DFT results

When trigonal In$_2$TeS in P3m1 is calculated with vdW-DF-cx, the formation energy per atom is -0.3 eV atom⁻¹. We ran r²SCAN on Hf4BN2 in C2/m and found that its formation energy per atom is -1.3 eV atom⁻¹. When orthorhombic CuMgInTe$_3$ in C222$_1$ is calculated with r²SCAN, the formation energy per atom is -0.6 eV atom⁻¹. When triclinic NaPr$_3$Ge$_4$O$_{13}$ in P$\bar{1}$ is calculated with r²SCAN, the formation energy per atom is -2.6 eV atom⁻¹.